rev-vdW-DF2 gives RuCl4 adsorbed on an aluminum-terminated RuAl(100) slab precovered with 5.6 chlorine atoms per nm² (cell cross-section 1.07 nm^2) (remark: the search may have missed a lower arrangement of the layer) a shortest bond from adsorbate Ru to surface Al of 2.77 Å, a shortest bond from adsorbate Cl to surface Al of 2.24 Å and a longest Ru-Cl bond length within the adsorbate of 2.39 Å.